Task: estimate the DFT-r2SCAN result for a (011)-oriented orthorhombic RuNiAc surface (Imma).
Answer: specific surface energy 1.1 J m-2

Task: estimate the DFT-r2SCAN result for a (110)-oriented orthorhombic Mg2PN3 surface (Cmc21).
Answer: specific surface energy 1.9 J m-2

Task: estimate the DFT-r2SCAN result for a (100)-oriented monoclinic Cd3MgGeS6 surface (Cc).
Answer: specific surface energy 0.4 J m-2

Task: estimate the DFT-r2SCAN result for a (1-20)-oriented triclinic Sn5AlCd5GdSb3As9 surface (P1).
Answer: specific surface energy 0.6 J m-2

Task: estimate the DFT-r2SCAN result for a (10-10)-oriented hexagonal Ta2SiC surface (P63/mmc).
Answer: specific surface energy 2.1 J m-2

Task: estimate the DFT-r2SCAN result for a (001)-oriented tetragonal Ti8ON4 surface (P-4m2).
Answer: specific surface energy 1.8 J m-2

Q: What does r2SCAN+rVV10 give for a (101)-oriented monoclinic Mg3Se2S surface (Cc)?
A: The specific surface energy is 0.7 J m-2.

Task: estimate the DFT-r2SCAN result for a (10-14)-oriented rhombohedral Be4KP3 surface (R-3m).
Answer: specific surface energy 0.4 J m-2

Q: What does DFT-r2SCAN give for a (103)-oriented tetragonal Al3CoTi2 surface (P4/mmm)?
A: The specific surface energy is 1.9 J m-2.

Q: What does DFT-r2SCAN give for a (011)-oriented orthorhombic Pa2PbO6 surface (Immm)?
A: The specific surface energy is 0.7 J m-2.

Task: estimate the r2SCAN+rVV10 result for a (010)-oriented triclinic Hg10GeTcSe4S8 surface (P1) (remark: perhaps lowered by a distortion).
Answer: specific surface energy 0.3 J m-2

Q: What does DFT-r2SCAN give for a (011)-oriented orthorhombic SnO5S surface (Pnna) (remark: may be polar)?
A: The specific surface energy is 0.8 J m-2.

Q: What does DFT-r2SCAN give for the (221) surface of HfTi2Al (Cmcm)?
A: The specific surface energy is 2.0 J m-2.

Task: estimate the DFT-r2SCAN result for the (100) surface of NiIrAsSe3 (Pc) (remark: may be polar).
Answer: specific surface energy 0.8 J m-2

Q: What does r2SCAN+rVV10 give for a (001)-oriented tetragonal TaAu2AgSe4 surface (P-42m) (remark: may be polar)?
A: The specific surface energy is 0.5 J m-2.

Task: estimate the DFT-r2SCAN result for a (120)-oriented orthorhombic VYO3 surface (Pnma) (remark: may be polar).
Answer: specific surface energy 1.6 J m-2

Task: estimate the r2SCAN+D4 result for a (0001)-oriented 2H-LaBr2 surface.
Answer: specific surface energy 0.1 J m-2

Q: What does r2SCAN+rVV10 give for the (3-1-21) surface of Be4As2O (R-3)?
A: The specific surface energy is 0.6 J m-2.

Q: What does DFT-r2SCAN give for a (111)-oriented monoclinic Al2HgLi2S5 surface (Cm)?
A: The specific surface energy is 0.5 J m-2.

Q: What does DFT (LDA) give for a (110)-oriented orthorhombic AlAu surface (Pnma)?
A: The specific surface energy is 1.3 J m-2.

Task: estimate the DFT-r2SCAN result for a (102)-oriented orthorhombic AuCa surface (Pnma).
Answer: specific surface energy 0.7 J m-2

Q: What does DFT-r2SCAN give for a (100)-oriented orthorhombic W2Bi2O9 surface (Cmc21) (remark: may be polar)?
A: The specific surface energy is 2.1 J m-2.

Task: estimate the DFT-r2SCAN result for a (110)-oriented monoclinic Ti6AuO12Cl surface (C2/c).
Answer: specific surface energy 0.5 J m-2

Task: estimate the DFT-r2SCAN result for a (10-11)-oriented trigonal V3Pb4KO12 surface (P-3).
Answer: specific surface energy 0.4 J m-2

Q: What does DFT-r2SCAN give for a (131)-oriented orthorhombic Ni3LuB2 surface (Cmmm) (non-spin-polarized)?
A: The specific surface energy is 2.2 J m-2.

Q: What does r2SCAN+rVV10 give for a (101)-oriented tetragonal Sn15AlCd7MoMg8As32 surface (P-4)?
A: The specific surface energy is 0.7 J m-2.

Task: estimate the r2SCAN+rVV10 result for a (011)-oriented triclinic Pb2BF7 surface (P-1).
Answer: specific surface energy 0.3 J m-2

Q: What does DFT-r2SCAN give for the (10-1) surface of GdAl23ZrSi5O48 (Pm)?
A: The specific surface energy is 1.2 J m-2.

Task: estimate the DFT-r2SCAN result for a (001)-oriented orthorhombic Y2LaO4 surface (Cmcm).
Answer: specific surface energy 1.0 J m-2

Task: estimate the r2SCAN+rVV10 result for the (2-11) surface of Hg5Cd12GeSe6S12 (P1).
Answer: specific surface energy 0.4 J m-2

Task: estimate the r2SCAN+rVV10 result for a (100)-oriented orthorhombic Ir2Te3Se3 surface (Pmn21) (remark: may be polar).
Answer: specific surface energy 0.8 J m-2

Q: What does DFT-PBEsol give for a (110)-oriented tetragonal RhAcSi3 surface (I4mm)?
A: The specific surface energy is 1.3 J m-2.